Computed values

At the r2SCAN level, an O atom (bonded to 2 In and 2 Zn; 3.25 Å from the defect) at an O vacancy (charge +2; the missing O was bonded to 1 In, 1 Ga and 2 Zn; nearest metals Zn at 2.2 Å, Ga at 2.3 Å, Zn at 2.4 Å, In at 2.6 Å and Zn at 3.4 Å) in amorphous indium gallium zinc oxide with an atomic ratio of In:Ga:Zn = 2:1:3 (remark: not checked against measurements; a learned potential made the glass; without the cell's charged background, about 0.2 eV higher per unit of positive charge; with the core hole its sign may differ) shows an initial-state O 1s core-level shift (CLS) from the mean O binding energy in the defect-free film of 0.10 eV and a defect-induced initial-state shift in the O 1s binding energy of the same atom of 0.35 eV.
At the r2SCAN level, an O atom (bonded to 2 Ga and 1 Zn; to 2 Ga and 2 Zn without the defect; 2.87 Å from the defect) at interstitial H (charge +1; as a hydroxyl; nearest metals Zn at 2.5 Å, In at 2.7 Å, Zn at 3.0 Å, Zn at 3.1 Å and Ga at 3.4 Å) in amorphous InGaZnO4 of low density (5.24 g/cm³) (remark: not checked against measurements; a learned potential made the glass; includes a lasting rearrangement of the glass; without the cell's charged background, about 0.2 eV higher per unit of positive charge; with the core hole its sign may differ) shows an initial-state O 1s core-level shift (CLS) from the mean O binding energy in the defect-free film of 0.08 eV and a defect-induced initial-state shift in the O 1s binding energy of the same atom of -0.67 eV.
According to r2SCAN, an O atom (bonded to 4 In; 2.99 Å from the defect) at an O vacancy (charge +2; the missing O was bonded to 3 In; nearest metals In at 2.2 Å, In at 2.4 Å, In at 2.7 Å, Zn at 2.9 Å and In at 3.4 Å) in amorphous In-Zn mixed oxide with a molar In-to-Zn ratio of 5:1 (remark: not checked against measurements; a learned potential made the glass; without the cell's charged background, about 0.2 eV higher per unit of positive charge; with the core hole its sign may differ) has an initial-state O 1s core-level shift (CLS) from the mean O binding energy in the defect-free film of 0.26 eV and a defect-induced initial-state shift in the O 1s binding energy of the same atom of -0.03 eV.
At the r2SCAN level, an O atom (bonded to 3 Ga; 3.08 Å from the defect) at interstitial H (charge -1; as H on metal; nearest metals In at 1.8 Å, In at 2.1 Å, In at 3.1 Å, Ga at 3.3 Å and Ga at 3.3 Å) in amorphous In-Ga mixed oxide with a molar In-to-Ga ratio of 1:1 (remark: not checked against measurements; a learned potential made the glass; usually not the lowest form at this charge; includes a lasting rearrangement of the glass; without the cell's charged background, about 0.2 eV higher per unit of positive charge; with the core hole its sign may differ) shows an initial-state O 1s core-level shift (CLS) from the mean O binding energy in the defect-free film of 0.45 eV and a defect-induced initial-state shift in the O 1s binding energy of the same atom of 0.06 eV.
According to r2SCAN, an O atom (bonded to 3 Ga; 3.29 Å from the defect) at an O vacancy (charge +2; the missing O was bonded to 3 Ga; nearest metals Ga at 1.7 Å, Ga at 2.1 Å, Ga at 2.8 Å, Ga at 3.1 Å and Ga at 3.6 Å) in amorphous Ga2O3 (remark: not checked against measurements; a learned potential made the glass; includes a lasting rearrangement of the glass; without the cell's charged background, about 0.2 eV higher per unit of positive charge; with the core hole its sign may differ) has an initial-state O 1s core-level shift (CLS) from the mean O binding energy in the defect-free film of 1.42 eV and a defect-induced initial-state shift in the O 1s binding energy of the same atom of 0.37 eV.
According to r2SCAN, an O atom (bonded to 2 Ga and 1 Zn; 3.07 Å from the defect) at an O vacancy (charge +2; the missing O was bonded to 1 In, 2 Ga and 1 Zn; nearest metals In at 2.4 Å, Ga at 2.5 Å, Zn at 2.7 Å, Ga at 2.8 Å and Zn at 3.2 Å) in amorphous indium gallium zinc oxide with an atomic ratio of In:Ga:Zn = 1:4:1 (remark: not checked against measurements; a learned potential made the glass; includes a lasting rearrangement of the glass; without the cell's charged background, about 0.2 eV higher per unit of positive charge; with the core hole its sign may differ) has an initial-state O 1s core-level shift (CLS) from the mean O binding energy in the defect-free film of 0.08 eV and a defect-induced initial-state shift in the O 1s binding energy of the same atom of -0.01 eV.
At the r2SCAN level, an O atom (of a hydroxyl; neighbours Zn at 2.13 Å (which has 5 O), In at 2.17 Å (6 O), In at 2.27 Å (6 O); H at 0.978 Å; 0.98 Å from the defect) at interstitial H (charge +1; as a hydroxyl; nearest metals Zn at 2.4 Å, In at 2.5 Å, Zn at 2.5 Å, In at 2.9 Å and Zn at 3.1 Å) in amorphous In-Zn oxide (In:Zn = 2:1) (remark: not checked against measurements; a learned potential made the glass; without the cell's charged background, about 0.2 eV higher per unit of positive charge; with the core hole its sign may differ) shows an initial-state O 1s core-level shift (CLS) from the mean O binding energy in the defect-free film of 0.56 eV and a defect-induced initial-state shift in the O 1s binding energy of the same atom of 1.38 eV.
According to r2SCAN, an O atom (bonded to 2 Ga and 1 Zn; 2.71 Å from the defect) at an O vacancy holding two H (charge +2; as one H on metal and a hydroxyl; the missing O was bonded to 1 Ga and 3 Zn; nearest metals Ga at 1.7 Å, Zn at 2.1 Å, Zn at 2.3 Å, Zn at 2.9 Å and Ga at 3.4 Å) in amorphous Ga-Zn mixed oxide with a molar Ga-to-Zn ratio of 1:2 (remark: not checked against measurements; a learned potential made the glass; without the cell's charged background, about 0.2 eV higher per unit of positive charge; with the core hole its sign may differ) has an initial-state O 1s core-level shift (CLS) from the mean O binding energy in the defect-free film of 0.74 eV and a defect-induced initial-state shift in the O 1s binding energy of the same atom of 0.48 eV.